DFT results

## Be4Se3O (P-43m, no. 215), +2% uniaxial strain along [110]
DFT (r2SCAN) results
energy relative to the unstrained structure: 2.958 meV atom⁻¹
uniaxial tensile stress (negative in compression): 3.294 GPa

## Ca3AlGa2Si2NbO14 (C2, no. 5), +1% uniaxial strain along [100]
DFT-PBEsol results
energy relative to the unstrained structure: 0.409 meV atom⁻¹
uniaxial tensile stress (negative in compression): 1.098 GPa

## Mg3ZnO4 (Pm-3m), -4.5% uniaxial strain along [111]
MACE-MPA-0 (machine-learned potential) results
energy relative to the unstrained structure: 17.64 meV atom⁻¹
uniaxial tensile stress (negative in compression): -12.52 GPa

## Ta2O5 (Pmmn), +3% uniaxial strain along [010], other dimensions held
DFT-PBEsol results
energy relative to the unstrained structure: 13.47 meV atom⁻¹
uniaxial tensile stress (negative in compression): 10.22 GPa

## SnSi7 (Amm2, no. 38), +2.25% uniaxial strain along [001]
GFN1-xTB (tight binding) results
energy relative to the unstrained structure: 2.867 meV atom⁻¹
uniaxial tensile stress (negative in compression): 1.816 GPa

## HfTiSi2S8 (I-4m2, no. 119), -2.25% uniaxial strain along [100], other dimensions held
PET-MAD-S 1.6 (machine-learned potential) results
energy relative to the unstrained structure: 4.454 meV atom⁻¹
uniaxial tensile stress (negative in compression): -3.231 GPa

## rhombohedral barium titanium oxide (R3m, no. 160), +0.8% biaxial strain in the (11-20) plane
MACE-MPA-0 (machine-learned potential) results
energy relative to the unstrained structure: 1.199 meV atom⁻¹
half-trace of the in-plane stress tensor (compression negative): 1.735 GPa

## InGa2AlAs4 (Amm2), -3% uniaxial strain along [100]
DFT (LDA) results
energy relative to the unstrained structure: 7.319 meV atom⁻¹
uniaxial tensile stress (negative in compression): -3.347 GPa

## InGaS2 (R3m, no. 160), -1% biaxial strain in the (0001) plane
SevenNet-l3i5+D3(BJ) (machine-learned potential) results
energy relative to the unstrained structure: 1.683 meV atom⁻¹
half-trace of the in-plane stress tensor (compression negative): -1.151 GPa

## Mg2AsP7 (P1, no. 1), +2% biaxial strain in the (001) plane
r2SCAN+D3(BJ) results
energy relative to the unstrained structure: 5.835 meV atom⁻¹
half-trace of the in-plane stress tensor (compression negative): 2.302 GPa

## Cd3ZnO4 (Pm, no. 6), +1.8% shear strain between [001] and [010]
DFT (r2SCAN) results
energy relative to the unstrained structure: 0.279 meV atom⁻¹
τ_shear: 0.331 GPa

## ScInSe2 (P63/mmc), +2% biaxial strain in the (0001) plane
DFT (r2SCAN) results
energy relative to the unstrained structure: 5.589 meV atom⁻¹
half-trace of the in-plane stress tensor (compression negative): 1.713 GPa

## zinc-blende aluminum monophosphide, +3.6% uniaxial strain along [111]
PET-OMat-S+D3(BJ) (machine-learned potential) results
energy relative to the unstrained structure: 11.81 meV atom⁻¹
uniaxial tensile stress (negative in compression): 5.334 GPa

## MgHgTe2 (P-4m2, no. 115), +1% biaxial strain in the (001) plane
DFT (r2SCAN) results
energy relative to the unstrained structure: 0.819 meV atom⁻¹
half-trace of the in-plane stress tensor (compression negative): 0.374 GPa

## Ca2AuBi (Fm-3m, no. 225), -2.25% biaxial strain in the (001) plane, other dimensions held
revTPSS results
energy relative to the unstrained structure: 10.64 meV atom⁻¹
half-trace of the in-plane stress tensor (compression negative): -2.846 GPa

## Cu2ZnSiS4 (Pmn21), +1.5% biaxial strain in the (001) plane
PET-MAD-S 1.6 (machine-learned potential) results
energy relative to the unstrained structure: 3.966 meV atom⁻¹
half-trace of the in-plane stress tensor (compression negative): 2.323 GPa

## In3AlP3As (Amm2, no. 38), +2.4% biaxial strain in the (010) plane
CHGNet 0.3.0 (machine-learned potential) results
energy relative to the unstrained structure: 3.853 meV atom⁻¹
half-trace of the in-plane stress tensor (compression negative): 1.080 GPa

## CdHgSeTe (R3m, no. 160), +1% biaxial strain in the (0001) plane
Stillinger-Weber (force field) results
energy relative to the unstrained structure: 1.607 meV atom⁻¹
half-trace of the in-plane stress tensor (compression negative): 0.829 GPa

## beta-gallium sesquiselenide (Cc, no. 9), +1.5% biaxial strain in the (010) plane
DFT (LDA) results
energy relative to the unstrained structure: 2.822 meV atom⁻¹
half-trace of the in-plane stress tensor (compression negative): 1.341 GPa

## Hf2PtS5Se (P3m1), +1% uniaxial strain along [1-100]
r2SCAN+D3(BJ)-ATM results
energy relative to the unstrained structure: 1.001 meV atom⁻¹
uniaxial tensile stress (negative in compression): 1.483 GPa

## silver(I) dicyanamide (Pnma, no. 62), -1% biaxial strain in the (001) plane
DFT-PBEsol results
energy relative to the unstrained structure: 0.188 meV atom⁻¹
half-trace of the in-plane stress tensor (compression negative): -0.181 GPa

## Cu2HgSnSe3Te (Cm, no. 8), -1.5% biaxial strain in the (010) plane, other dimensions held
hybrid DFT (HSE06) results
energy relative to the unstrained structure: 4.763 meV atom⁻¹
half-trace of the in-plane stress tensor (compression negative): -2.002 GPa

## BaAg2SiS2Te2 (C2, no. 5), +2.4% biaxial strain in the (001) plane
DFT (r2SCAN) results
energy relative to the unstrained structure: 4.004 meV atom⁻¹
half-trace of the in-plane stress tensor (compression negative): 0.942 GPa

## KNaBa2Br6 (R3), +1.5% biaxial strain in the (0001) plane
r2SCAN+SOC results
energy relative to the unstrained structure: 1.192 meV atom⁻¹
half-trace of the in-plane stress tensor (compression negative): 0.325 GPa